Simulation summary

Task: estimate the PBE0-D3(BJ)//ωB97X-D3(BJ) result for the gas-phase dissociative electron attachment e⁻ + GeBr2 → GeBr + Br⁻ (remark: not checked against measurements).
Answer: 0 K thermochemical threshold energy 0.20 eV

Task: estimate the B2GP-PLYP-D3(BJ)//ωB97X-D3(BJ) result for the gas-phase dissociative ionization e⁻ + GeMe3(Me-amd) → GeMe2(Me-amd)⁺ + CH3 + 2 e⁻ (Me-amd: N,N'-dimethylacetamidinato) (remark: not checked against measurements).
Answer: 0 K thermochemical threshold energy 7.60 eV

Task: estimate the B2GP-PLYP-D3(BJ)//ωB97X-D3(BJ) result for the OH⁺ + RhF + 2e⁻ fragmentation channel of gas-phase RhF(OH) under electron impact (remark: not checked against measurements).
Answer: 0 K thermochemical threshold energy 16.33 eV

Q: What does ωB97M-V//ωB97X-D3(BJ) give for the gas-phase dissociative ionization e⁻ + NEt3 → CH3CHN(CH2CH3)2⁺ + H + 2 e⁻ (parent molecule: triethylamine)?
A: The 0 K thermochemical threshold energy is 8.66 eV.

Task: estimate the CCSD(T)//ωB97X-D3(BJ) result for the gas-phase ion-pair formation e⁻ + Se(SiMe3)Cl → Se(SiMe3)⁺ + Cl⁻ + e⁻ (remark: not checked against measurements).
Answer: 0 K thermochemical threshold energy 7.54 eV

Task: estimate the ωB97M-V//ωB97X-D3(BJ) result for dissociative electron capture by Ga(SiH3)2 in the gas phase giving Ga(SiH3) + SiH3⁻ (remark: not checked against measurements).
Answer: 0 K thermochemical threshold energy -0.02 eV

Task: estimate the PBE0-D3(BJ)//ωB97X-D3(BJ) result for the gas-phase dissociative electron attachment e⁻ + BCl(NMe3) → BCl⁻ + NMe3 (remark: not checked against measurements).
Answer: 0 K thermochemical threshold energy 0.51 eV

Task: estimate the r2SCAN-D4//ωB97X-D3(BJ) result for the gas-phase DEA reaction SnOI + e⁻ → SnI⁻ + O (remark: not checked against measurements).
Answer: 0 K thermochemical threshold energy 1.97 eV

Task: estimate the r2SCAN-D4//ωB97X-D3(BJ) result for the gas-phase dissociative ionization e⁻ + HfF4(NH3) → HfF3(NH3)⁺ + F + 2 e⁻ (remark: not checked against measurements).
Answer: 0 K thermochemical threshold energy 12.86 eV

Task: estimate the CCSD(T)//ωB97X-D3(BJ) result for the gas-phase dissociative ionization e⁻ + GaMe(NMe3) → GaMe + NMe3⁺ + 2 e⁻ (remark: not checked against measurements).
Answer: 0 K thermochemical threshold energy 8.32 eV

Task: estimate the PBE0-D3(BJ)//ωB97X-D3(BJ) result for the electron-induced heterolytic cleavage SiHFCl2 → SiFCl2⁺ + H⁻ in the gas phase (remark: not checked against measurements).
Answer: 0 K thermochemical threshold energy 11.47 eV

Task: estimate the r2SCAN-D4//ωB97X-D3(BJ) result for the appearance of Cu⁺ from gas-phase CuCl under electron impact (co-products: Cl + 2 e⁻) (remark: not checked against measurements).
Answer: 0 K thermochemical threshold energy 12.04 eV

Task: estimate the CCSD(T)//ωB97X-D3(BJ) result for the gas-phase dissociative electron attachment e⁻ + ZrCpMe2 → ZrMe2 + Cp⁻ (remark: not checked against measurements; a ground state's spin is unsure).
Answer: 0 K thermochemical threshold energy 2.94 eV

Task: estimate the r2SCAN-D4//ωB97X-D3(BJ) result for dissociative electron capture by TiF2(NH2) in the gas phase giving TiF2 + NH2⁻ (remark: not checked against measurements).
Answer: 0 K thermochemical threshold energy 3.57 eV

Q: What does CCSD(T)//ωB97X-D3(BJ) give for the gas-phase dissociative electron attachment e⁻ + ZnMe(iPr) → ZnMe + iPr⁻ (remark: not checked against measurements)?
A: The 0 K thermochemical threshold energy is 3.07 eV.

Q: What does CCSD(T)//ωB97X-D3(BJ) give for ion-pair production in the gas phase (e + CF3CH2I → CH2I⁺ + CF3⁻ + e) (parent molecule: 1,1,1-trifluoro-2-iodoethane) (remark: not checked against measurements)?
A: The 0 K thermochemical threshold energy is 10.62 eV.